Calculated properties

[r2SCAN+rVV10] Ge2AsP [Amm2, #38], 1 + 1 superlattice: mean density of states in a window of roughly ±0.4 eV centred on EF = 0.230 states/eV per atom